Computed values

CoFe (11-20) [P-6m2], d_slab = 6.1 Å / SevenNet-0 (machine-learned potential) / surface energy per unit area 2.61 J/m2
wurtzite aluminum nitride (10-10) [P63mc], d_slab = 8.1 Å / GGA-PBE / ionization energy 5.61 eV [measured: AlN (P63mc): ionisation energy = 9.5 eV (air-exposed epitaxial film, unchanged after sputter and anneal, synchrotron ARUPS)]
InGaS2 [P-3m1], 2D sheet, 3-layer / DFT-LDA / computed Eg 1.21 eV
TiMoC2 [R-3m] / GGA-PBE / lattice constant a 3.059 angstrom / c lattice constant 15.14 angstrom / crystal density 6.818 g cm⁻³ / mean NN distance 2.166 angstrom / shortest nearest-neighbor distance 2.161 angstrom
TaNbAsP [Imm2], substitutional Si impurity at the P site, 20% Si-doped / GGA-PBEsol / lattice constant a 3.385 angstrom / unit-cell parameter b 3.388 angstrom / c lattice constant 11.45 angstrom / average distance from the dopant site to its 6 nearest neighbors 2.575 angstrom / relative change in mean atomic volume 0.635 %
alumina (Al2O3), slab cut parallel to the (0001) plane, t ≈ 9 Å, outermost Al atoms replaced with Sc / optB88-vdW / computed lowest direct bandgap 2.524 eV
MnFePtNi5 [Immm], substitutional Co impurity at the Pt site, 1 in every 4 substituted / GGA-PBEsol / lattice constant a 5.025 angstrom / unit-cell parameter b 5.028 angstrom / c lattice constant 7.122 angstrom / average distance from the dopant site to its 12 nearest neighbors 2.467 angstrom / relative change in mean atomic volume -1.685 %
Li2GaAlO4 [C2/m], substitutional Cd impurity at the Ga site, 1 in every 4 substituted / PET-OMat-S (machine-learned potential) / substitution energy E_sub 4.45 eV
CdMg2ZnS3Se [Cm] / r²SCAN / hole effective mass (harmonic mean over directions) 0.556 m₀ / energy relative to the composition-weighted average of CdZn3S3Se and CdMg3S3Se in their R3m forms 5.794 meV/atom
Ba2Mn2OSe2F2 (100) [I4/mmm], d_slab = 8.5 Å / AM05 / maximum local spin moment 4.350 μB
HfWN2 [P-6] / GGA-PBE / lattice constant a 5.232 angstrom / c lattice constant 5.880 angstrom / crystal density 13.95 g cm⁻³ / mean NN distance 2.122 angstrom / average bond length from W to its 6 closest atoms 2.153 angstrom
NbWS3Te [P3m1], substitutional Cl impurity at the S site (site 2 of 3), 1 in every 12 substituted / PBE+D3(BJ) / substitution energy E_sub -0.48 eV
Hf3TiO8 [Immm] / PBE+U+D3(BJ) / energy relative to the composition-weighted average of TiO2 and HfO2 in their P42/mnm forms 17.40 meV/atom
Ge4SSeTe2 (010) [Cm], d_slab = 4.0 Å / GGA-PBE (remark: doubtful: it includes the strain energy of another functional's geometry) / surface energy per unit area 0.12 J/m2
InSbSe3, 2D sheet / HSE (remark: doubtful) / ionization energy 6.17 eV
chalcopyrite magnesium germanium phosphide / SevenNet-0 (machine-learned potential) / mean atomic volume 22.6 Å^3/atom
Mg4ZnO5 [Immm] / GGA-PBE / CBM effective mass 0.32 m₀
NbSSe [P63mc] / DFT-LDA / electronic DOS in a window of about ±0.2 eV centered on the Fermi energy 0.912 states/eV per atom
zirconium disilicide (ZrSi2), slab cut parallel to the (110) plane, t ≈ 7 Å, outermost Zr atoms replaced with Ta / r²SCAN / electronic DOS in a window of about ±0.2 eV centered on the Fermi energy 0.516 states/eV per atom
Cd5SSe2Te2 [R3m] / GGA-PBE / lattice constant a 4.469 angstrom / c lattice constant 54.79 angstrom / crystal density 5.295 g cm⁻³ / mean NN distance 2.702 angstrom / shortest nearest-neighbor distance 2.563 angstrom
Si2GeN4 [P21/m], neutral Si-on-Ge antisite defect, 42-atom supercell, elemental reference states / r²SCAN (remark: doubtful: it includes the strain energy of another functional's geometry) / formation energy E_f -2.57 eV
cubic manganese hexafluorozirconate / GGA-PBEsol / maximum local spin moment 4.571 μB
TiCrP (10-10) [P-62m], d_slab = 5.5 Å / GGA-PBEsol (remark: doubtful) / electron work function 4.14 eV
CdMnTe2 [P-3m1], (10-10) surface, 14.7 Å film / MACE-MPA-0 (machine-learned potential) (remark: not the ground state) / surface energy per unit area 0.20 J/m2